Simulation summary

GaN (gallium nitride), $\mathrm{Ga_{i}}$–$\mathrm{Cd_{Ga}}$, charge +2 / r²SCAN / Bader charge of Ga (mean over 2 atoms 3.2 Å from the defect's centre) 1.61 e / Bader charge of Ga (mean over 2 atoms 3.4 Å from the defect's centre) 1.59 e / Bader charge of N (mean over 2 atoms 3.5 Å from the defect's centre) -1.61 e / Bader charge of Ga (one atom 3.6 Å from the defect's centre) 1.60 e